DFT results

## molybdenum (Im-3m, cubic), relaxed [111] tensile loading at a fixed hydrostatic pressure of 4 GPa, with the pressurized crystal as the stress and strain reference
r²SCAN results
remark: not checked against measurements
ideal tensile strength σ<sub>ideal</sub> at the first Cauchy stress maximum: 33.9 GPa
engineering strain corresponding to the ideal tensile strength: 25 %

## gas-phase ligand-exchange reaction Ti(CH<sub>3</sub>)Cl<sub>3</sub> + Al(CH<sub>3</sub>)<sub>3</sub> → Ti(CH<sub>3</sub>)<sub>2</sub>Cl<sub>2</sub> + Al(CH<sub>3</sub>)<sub>2</sub>Cl
ωB97X-D3(BJ) results
Ti-C bond length in the first product (bond formed by the reaction): 2.03 Å
MBO of the newly formed Ti–C bond in product 1: 1.16
first product's Hirshfeld charge on titanium: 0.48 e
Al–Cl internuclear separation for the new bond in the second-listed product: 2.11 Å
BO_Mayer(Al–Cl) of the new bond in product 2: 1.14
charge on the aluminum centre in the second product by Hirshfeld partitioning: 0.58 e